orthorhombic Mn₂SbO₂(AsO₄) in Pnma by HSE06 -> decrease in HSE06 E_g on switching to the FM configuration 0.38 eV, FM-state bandgap (HSE06) 3.14 eV
orthorhombic BiMn₂SbO₆ in Pnma by HSE06 -> decrease in HSE06 E_g on switching to the FM configuration 0.43 eV, FM-state bandgap (HSE06) 1.80 eV
trigonal Ba₂InRuO₆ in P3̄m1 by HSE06 -> decrease in HSE06 E_g on switching to the FM configuration 0.15 eV, FM-state bandgap (HSE06) 2.41 eV